{"compound": "MgCu2O3", "space_group": "Pmmn", "method": "r2SCAN", "DOS within ~0.4 eV of EF [states/eV per atom]": 0.345}